First-principles data

TaBSe (R-3m) / HSE06+D3(BJ) / bulk modulus B 105 GPa
As4Te4SeS (P2/m, #10) / MACE-MPA-0+D3(BJ) (machine-learned potential) / bulk modulus B 25 GPa
Au2TiCaGe (I-4m2, #119) / PBEsol / bulk modulus B 97 GPa
K5RbP2 (P3m1, #156) / PBEsol / bulk modulus B 15 GPa
ZrCrCN (R3m, #160) / PET-OMat-S (machine-learned potential) (remark: not the ground state) / bulk modulus B 232 GPa
SmAg2In (I4/mmm) / SevenNet-l3i5 (machine-learned potential) / bulk modulus B 73 GPa
Zn3MgTe3Se (Amm2, #38) / HSE06 / bulk modulus B 46 GPa
PtNbHf2 (Fm-3m, #225) / MACE-MPA-0 (machine-learned potential) / bulk modulus B 204 GPa
NbTaAsP (Cm, #8) / PET-MAD-S 1.6 (machine-learned potential) / bulk modulus B 161 GPa
niobium trialuminide (Pm-3m, #221) / PET-OMAD-S (machine-learned potential) / bulk modulus B 112 GPa
In2Ca2O5 (I-42m, #121) / PBEsol / bulk modulus B 110 GPa
AlSc3Si2 (Immm, #71) / PBEsol / bulk modulus B 98 GPa
Nb2CSi (Pmm2, #25) / HSE06 / bulk modulus B 201 GPa
Al4N3P (P3m1, #156) / PBEsol / bulk modulus B 151 GPa
AgKSiF6 (P312, #149) / PBEsol / bulk modulus B 26 GPa
In3AlP3Sb (Pm, #6) / PBEsol / bulk modulus B 63 GPa